Computed values

Q: What does r2SCAN+rVV10 give for Be$_{3}$Sb$_{2}$P$_{4}$ [P2$_{1}$/m]?
A: The crystal density is 3.75 g cm⁻³, the decomposition energy (negative if stable) is 67 meV per atom, the cohesion energy is 3.72 eV/atom and the N(E$_{F}$) is 0.05 per eV per atom.

Q: What does r2SCAN+rVV10 give for Y$_{2}$NbS$_{5}$ [Pnma] (spin-unpolarized)?
A: The crystal density is 4.59 g cm⁻³, the cohesion energy is 5.75 eV/atom and the N(E$_{F}$) is 0.884 per eV per atom.

Q: What does r²SCAN give for SrNiAg [P2$_{1}$/m]?
A: The crystal density is 5.85 g cm⁻³, the decomposition energy (negative if stable) is 91 meV per atom, the cohesion energy is 3.21 eV/atom and the N(E$_{F}$) is 0.73 per eV per atom.

Task: estimate the r²SCAN result for Sr$_{2}$Mo$_{2}$O$_{5}$ [C2/m].
Answer: crystal density 6.10 g cm⁻³, decomposition energy (negative if stable) 51 meV per atom, cohesion energy 5.71 eV/atom and N(E$_{F}$) 0.26 per eV per atom

Task: estimate the r2SCAN+rVV10 result for In$_{2}$SnO$_{5}$ [P2$_{1}$/m].
Answer: crystal density 7.15 g cm⁻³, decomposition energy (negative if stable) 143 meV per atom and cohesion energy 4.66 eV/atom

Task: estimate the r²SCAN result for SrCaAu2As2 [Pnnm].
Answer: crystal density 7.87 g cm⁻³, decomposition energy (negative if stable) 10 meV per atom, cohesion energy 3.76 eV/atom and N(E$_{F}$) 0.03 per eV per atom

Q: What does r²SCAN give for SrMn$_{3}$HfN$_{5}$ [Cmcm]?
A: The crystal density is 6.50 g cm⁻³, the cohesion energy is 5.13 eV/atom and the N(E$_{F}$) is 0.06 per eV per atom.

Q: What does r²SCAN give for NiTi$_{7}$N$_{8}$ [P2$_{1}$/m]?
A: The crystal density is 5.29 g cm⁻³, the decomposition energy (negative if stable) is 67 meV per atom, the cohesion energy is 6.41 eV/atom and the N(E$_{F}$) is 0.34 per eV per atom.

Task: estimate the r²SCAN result for Mo$_{2}$Si [I4/mcm].
Answer: crystal density 8.44 g cm⁻³, decomposition energy (negative if stable) 61 meV per atom, cohesion energy 5.62 eV/atom and N(E$_{F}$) 0.72 per eV per atom

Q: What does r²SCAN give for MoGe3P5 [P-1]?
A: The crystal density is 4.76 g cm⁻³, the decomposition energy (negative if stable) is 88 meV per atom, the cohesion energy is 3.94 eV/atom and the N(E$_{F}$) is 0.05 per eV per atom.

Task: estimate the r2SCAN+rVV10 result for ordered InTe$_{0.5}$S$_{2.5}$ [P$\bar{1}$].
Answer: crystal density 4.08 g cm⁻³, decomposition energy (negative if stable) 68 meV per atom and cohesion energy 3.31 eV/atom

Task: estimate the r²SCAN result for Hf$_{4}$PtSi$_{5}$ [C2/m].
Answer: crystal density 10.53 g cm⁻³, decomposition energy (negative if stable) 110 meV per atom, cohesion energy 6.20 eV/atom and N(E$_{F}$) 0.37 per eV per atom

Task: estimate the r2SCAN+rVV10 result for Zn$_{3}$O$_{2}$S [P4$_{2}$/mnm].
Answer: crystal density 4.96 g cm⁻³, decomposition energy (negative if stable) 86 meV per atom and cohesion energy 3.65 eV/atom

Q: What does GGA-PBEsol give for NbVMn$_{4}$ [F$\bar{4}$3m]?
A: The crystal density is 8.33 g cm⁻³, the decomposition energy (negative if stable) is 71 meV per atom and the N(E$_{F}$) is 1.91 per eV per atom.

Q: What does r2SCAN+rVV10 give for RhNb$_{2}$O$_{7}$ [P4$_{2}$/mnm]?
A: The crystal density is 5.69 g cm⁻³, the decomposition energy (negative if stable) is 88 meV per atom, the cohesion energy is 6.20 eV/atom and the N(E$_{F}$) is 0.09 per eV per atom.

Task: estimate the r²SCAN result for Fe$_{3}$Pd [Fm$\bar{3}$m].
Answer: crystal density 8.82 g cm⁻³, decomposition energy (negative if stable) 84 meV per atom, cohesion energy 4.51 eV/atom and N(E$_{F}$) 0.61 per eV per atom